DFT results

4H-SiC, N_i, ground-state configuration along the migration path
functional: DFT-PBEsol
remark: a rival form or path lies close; not checked against measurements
V_rel (q = -1, EF = VBM): 10.3 Å^3
relaxation volume of the defect with charge -1, electron chemical potential at the CBM: 10.2 Å^3

ZnGaInO4 (P2/m, monoclinic), F_O-N_O pair, ordered cation arrangement, most stable geometry at each charge q
functional: DD-r²SCAN
remark: not checked against measurements
V_rel (q = +1, EF = VBM): 6.3 Å^3
relaxation volume of the defect with charge +1, electron chemical potential at the CBM: 10.0 Å^3

diamond cubic Si, O_i, ground-state configuration along the migration path
functional: DFT-PBEsol
remark: the same calculation in r2SCAN missed its lab check
V_rel (q = 0): 11.5 Å^3

TiSi (Pnma, orthorhombic), one O atom captured by the Ti monovacancy, O coordinated by 1 Si and 2 Ti
functional: DFT-r2SCAN
remark: rough, from a coarse k-mesh
relaxation volume: 1.5 Å^3

Al3Ru2 (I4/mmm, tetragonal), one Cl atom captured by the Ru monovacancy, 4 Ru and 5 Al neighbouring Cl, after migration of one Al from its own sublattice to that of Ru
functional: DFT-r2SCAN
remark: rough, from a coarse k-mesh
relaxation volume: 6.2 Å^3

TaC (Fm-3m, cubic), O_i, lowest-energy site, O coordinated by 1 C
functional: DFT-r2SCAN
remark: rough, from a coarse k-mesh
relaxation volume: 10.7 Å^3

zinc-blende InP (F-43m, cubic), B_i, ground-state configuration along the migration path
functional: DFT-r2SCAN
remark: a rival form or path lies close; this method missed its lab check
V_rel (q = +1, EF = VBM): 20.6 Å^3
relaxation volume of the defect with charge +1, electron chemical potential at the CBM: 34.3 Å^3

α-Al2O3 (R-3c), Ta on Al's site, in its lowest form at each charge
functional: DFT-r2SCAN
remark: not checked against measurements
V_rel (q = +2, EF = VBM): 10.1 Å^3
relaxation volume of the defect with charge +2, electron chemical potential at the CBM: 26.0 Å^3
gradient of formation energy against tensile biaxial strain, (001) plane, charge +2, p-type limit (EF at VBM): -87 meV/%
strain derivative of the defect formation energy under uniaxial tension along [100], charge state +2, Fermi level at the VBM: -31 meV/%

Si2N2O (Cmc21), F on O's site next to a vacancy of N, in its lowest form at each charge
functional: DFT-HSE06
remark: not checked against measurements
V_rel (q = -1, EF = VBM): -4.2 Å^3
relaxation volume of the defect with charge -1, electron chemical potential at the CBM: -13.4 Å^3

CuAl (C2/m), Al vacancy, the 2d Al site, cell with β = 125°
functional: DFT-r2SCAN
defect relaxation volume (240-site supercell): -6.5 Å^3
distance from the vacancy to the nearest Cu atom: 2.29 Å

β-Si3N4, C_N-H_i pair, most favourable atomic arrangement for each defect charge
functional: DFT-HSE06
remark: not checked against measurements
V_rel (q = 0): 4.2 Å^3
rate of change of formation energy with (001) in-plane biaxial tensile strain at charge 0: -97 meV/%
lowest slope of formation energy vs. tensile strain among defect orientations, uniaxial stress along [100], charge 0: -69 meV/%
strain sensitivity of the defect formation energy under [100] uniaxial tensile stress, signed maximum over orientations (q = 0): 22 meV/%

MnP-type NiSi, W_Ni-V_Ni pair, ground-state configuration along the migration path
functional: RPBE
remark: a rival form or path lies close; not checked against measurements
relaxation volume: 4.0 Å^3

wurtzite GaN (P63mc), Hg on Ga's site, in its lowest form at each charge
functional: DD-r²SCAN
remark: not checked against measurements
V_rel (q = +1, EF = VBM): 10.7 Å^3
relaxation volume of the defect with charge +1, electron chemical potential at the CBM: 16.7 Å^3
gradient of formation energy against tensile biaxial strain, (001) plane, charge +1, p-type limit (EF at VBM): -269 meV/%
minimum ∂E_form/∂ε over orientations, uniaxial tension along [100] with lateral relaxation, charge state +1, Fermi level at Ev: -141 meV/%
max ∂E_form/∂ε for [100] uniaxial stress, tension positive, maximum taken over orientations, charge state q = +1, εF = VBM: -66 meV/%

anatase (TiO2), V_Ti-H_i pair, most favourable atomic arrangement for each defect charge
functional: DFT-HSE06
remark: not checked against measurements
V_rel (q = -3, EF = VBM): 4.0 Å^3
relaxation volume of the defect with charge -3, electron chemical potential at the CBM: 4.6 Å^3
gradient of formation energy against tensile biaxial strain, (001) plane, charge -3, p-type limit (EF at VBM): -262 meV/%
minimum ∂E_form/∂ε over orientations, uniaxial tension along [100] with lateral relaxation, charge state -3, Fermi level at Ev: -107 meV/%
max ∂E_form/∂ε for [100] uniaxial stress, tension positive, maximum taken over orientations, charge state q = -3, εF = VBM: -101 meV/%

Mo (Im-3m, cubic), B_i, lowest-energy site, B coordinated by 6 Mo
functional: DFT-r2SCAN
remark: rough, from a coarse k-mesh
relaxation volume: 9.5 Å^3

zinc-blende SiGe (F-43m), Cd on Si's site, an ordered alloy, in its lowest form at each charge
functional: DFT-HSE06
remark: the spin is unsure; not checked against measurements
V_rel (q = 0): 12.0 Å^3
rate of change of formation energy with (001) in-plane biaxial tensile strain at charge 0: -82 meV/%
lowest slope of formation energy vs. tensile strain among defect orientations, uniaxial stress along [110], charge 0: -66 meV/%
strain sensitivity of the defect formation energy under [110] uniaxial tensile stress, signed maximum over orientations (q = 0): -13 meV/%

fcc Ni, substitutional vanadium impurity
functional: DFT-PBEsol
remark: the same calculation in RPBE missed its lab check
relaxation volume: 1.2 Å^3
dE_f/dε for biaxial strain in the (111) plane, tension positive: -25 meV/%
strain derivative of the defect formation energy under uniaxial tension along [100]: -5 meV/%

rutile GeO2 (P42/mnm, tetragonal), Ga_i, ground-state configuration along the migration path
functional: DFT-PBEsol
remark: a rival form or path lies close; not checked against measurements
V_rel (q = +3, EF = VBM): 21.1 Å^3
relaxation volume of the defect with charge +3, electron chemical potential at the CBM: 45.8 Å^3

C-type Y2O3, N_O-H_i pair, most favourable atomic arrangement for each defect charge
functional: DFT-HSE06
remark: the pair may not be bound; not checked against measurements
V_rel (q = -2, EF = VBM): 8.4 Å^3
relaxation volume of the defect with charge -2, electron chemical potential at the CBM: -0.8 Å^3
biaxial strain coefficient of the defect formation energy ((001) plane, tensile positive), lowest value over all orientations, charge state -2, Fermi energy at the valence-band edge: -83 meV/%
max. slope of formation energy vs. (001) biaxial tensile strain across orientational variants of the defect, q = -2, EF = VBM: -78 meV/%
minimum ∂E_form/∂ε over orientations, uniaxial tension along [110] with lateral relaxation, charge state -2, Fermi level at Ev: -50 meV/%
max ∂E_form/∂ε for [110] uniaxial stress, tension positive, maximum taken over orientations, charge state q = -2, εF = VBM: -13 meV/%

beta-Ga2O3 (C2/m, monoclinic), Ni_i, ground-state configuration along the migration path
functional: DFT-HSE06
remark: a rival form or path lies close; not checked against measurements
V_rel (q = +2, EF = VBM): 15.6 Å^3
relaxation volume of the defect with charge +2, electron chemical potential at the CBM: 30.4 Å^3

AlPd (P213, cubic), C_i
functional: DFT-r2SCAN
defect relaxation volume (216-site supercell): 7.9 Å^3
shortest defect–Al distance: 2.02 Å
Bader charge of the C defect atom: -1.92 e

monoclinic HfO2, Bi_Hf, most favourable atomic arrangement for each defect charge
functional: DD-r²SCAN
remark: not checked against measurements
V_rel (q = -1, EF = VBM): 12.7 Å^3
relaxation volume of the defect with charge -1, electron chemical potential at the CBM: 11.4 Å^3
gradient of formation energy against tensile biaxial strain, (001) plane, charge -1, p-type limit (EF at VBM): -232 meV/%
strain derivative of the defect formation energy under uniaxial tension along [100], charge state -1, Fermi level at the VBM: -112 meV/%

Rh (Fm-3m), Cu on Rh's site next to a vacancy of Rh, in the lowest form on its migration path
functional: DFT-r2SCAN
remark: a rival form or path lies close; the same calculation in PBEsol missed its lab check
relaxation volume: -6.2 Å^3

cubic Sc2O3, H_i, most favourable atomic arrangement for each defect charge
functional: DFT-HSE06
remark: not checked against measurements
V_rel (q = -1, EF = VBM): 3.7 Å^3
relaxation volume of the defect with charge -1, electron chemical potential at the CBM: 2.4 Å^3
gradient of formation energy against tensile biaxial strain, (001) plane, charge -1, p-type limit (EF at VBM): -47 meV/%
minimum ∂E_form/∂ε over orientations, uniaxial tension along [110] with lateral relaxation, charge state -1, Fermi level at Ev: -28 meV/%
max ∂E_form/∂ε for [110] uniaxial stress, tension positive, maximum taken over orientations, charge state q = -1, εF = VBM: -8 meV/%

bixbyite In2O3, Ca_In, most favourable atomic arrangement for each defect charge
functional: DFT-r2SCAN
remark: not checked against measurements
V_rel (q = -1, EF = VBM): 5.2 Å^3
relaxation volume of the defect with charge -1, electron chemical potential at the CBM: -0.2 Å^3
gradient of formation energy against tensile biaxial strain, (001) plane, charge -1, p-type limit (EF at VBM): -55 meV/%
minimum ∂E_form/∂ε over orientations, uniaxial tension along [110] with lateral relaxation, charge state -1, Fermi level at Ev: -23 meV/%
max ∂E_form/∂ε for [110] uniaxial stress, tension positive, maximum taken over orientations, charge state q = -1, εF = VBM: -14 meV/%

ScAl3 (Pm-3m, cubic), one Cl atom captured by the Al monovacancy, Cl coordinated by 8 Al and 4 Sc
functional: DFT-r2SCAN
remark: rough, from a coarse k-mesh
relaxation volume: 9.3 Å^3

hexagonal La2O3, Sc_La, most favourable atomic arrangement for each defect charge
functional: DD-r²SCAN
remark: not checked against measurements
V_rel (q = +1, EF = VBM): -2.9 Å^3
relaxation volume of the defect with charge +1, electron chemical potential at the CBM: -2.4 Å^3

rock-salt TiC, Ga_Ti
functional: DFT-r2SCAN
remark: not checked against measurements
relaxation volume: 1.3 Å^3
dE_f/dε for biaxial strain in the (001) plane, tension positive: -33 meV/%
strain derivative of the defect formation energy under uniaxial tension along [100]: -13 meV/%

Ni3Si (Pm-3m), interstitial O
functional: DFT-r2SCAN
defect relaxation volume (216-site supercell): 12.4 Å^3
shortest defect–Si distance: 1.65 Å
Bader charge of the O defect atom: -1.36 e

Ir (Fm-3m), Ta on Ir's site
functional: DFT-r2SCAN
defect relaxation volume (216-site supercell): 3.0 Å^3
shortest defect–Ir distance: 2.72 Å
Bader charge of the Ta defect atom: 1.77 e

rutile SnO2, Ga_Sn, most favourable atomic arrangement for each defect charge
functional: DD-r²SCAN
remark: not checked against measurements
V_rel (q = 0): -3.0 Å^3

NbAl3 (I4/mmm, tetragonal), Ti_Al, Al site (2b) in the TiAl3-type structure
functional: DFT-r2SCAN
defect relaxation volume (256-site supercell): 3.2 Å^3
shortest defect–Nb distance: 2.77 Å
Bader charge of the Ti defect atom: 0.96 e